Computed values

We ran PET-OMat-S (machine-learned potential) on the (010) surface plane of HfVO4 (space group Cmmm) (9.9 Å thin film) and found that its surface energy γ is 0.88 J/m2.

We ran GFN1-xTB (tight binding) on neutral Ge on the Si site (GeSi) (site 2 of 4) in ordered Ge0.125Si0.875 (space group P-4m2) (biaxial ε∥ = -3% on (001), 32 atoms/cell) and found that its calculated E_gap (HOMO-LUMO) is 0.000 eV.

When CdInGaSe4 (space group I-4) is calculated with PET-OMAD-S+D3(BJ) (machine-learned potential), the bulk modulus B0 is 41 GPa.

When an ultrathin sheet of SnGeBi4Te8 (space group C2/m) (1 layer thick) is calculated with HSE06@PBE, the calculated VBM–CBM gap is 1.01 eV.

We ran PBE on WTiSi4 (space group P-1) and found that its mean atomic volume is 13.9 Å3/atom.

When the (11-20) surface plane of NiAs-type ZrTe (space group P63/mmc) (5.6 Å thin film) is calculated with PET-OMAD-S (machine-learned potential), the surface energy γ is 0.97 J/m2.

When Sb substituting for Zn in MgCd2ZnS4 (space group P3m1) (1 in 4) is calculated with r2SCAN (remark: doubtful: it includes the strain energy of another functional's geometry), the substitutional energy is 3.06 eV.

When the (111) surface plane of vacancy-ordered double perovskite Cs2SnCl6 (6.2 Å thin film) is calculated with HSE06@PBE, the electron affinity is 3.44 eV.

When the (11-20) surface of Be3ZnS2Se2 (space group R3m) (9.0 Å film) is calculated with HSE06, the calculated minimum direct energy gap is 3.493 eV.

We ran PBEsol+D3(BJ) on a sheet of BiSbSeTe2 (space group R3m) (3 layers) (remark: doubtful) and found that its electron affinity is 4.51 eV.

When the (110) surface of NiMg (space group Pm-3m) (8.5 Å film) is calculated with PBEsol, the DOS within ~0.2 eV of EF is 0.498 states/eV per atom.

When Sb substituting for W in WTaTe4 (space group P-6m2) (1 in 4) is calculated with rev-vdW-DF2, the substitutional energy is 2.27 eV.

We ran PBEsol on Ge9Si11P (space group P1) (long dopant–dopant distance) and found that its shortest P–P distance is 4.570 angstrom.

We ran PET-OMat-S (machine-learned potential) on HfZrV4H8 (space group I-4) and found that its ΔHf is -0.33 eV/atom.

We ran PBEsol on the (100) surface plane of RhO2 (space group P42/mnm) (8.9 Å thin film) and found that its calculated VBM–CBM gap is 0.00 eV.

When CdMgSSe (space group P3m1) is calculated with HSE06@PBE, the calculated minimum direct energy gap is 2.651 eV.